Simulation summary

Task: estimate the r2SCAN result for NiCu2Pt (P4/mmm) (remark: without LO-TO splitting).
Answer: top optical phonon 250 cm-1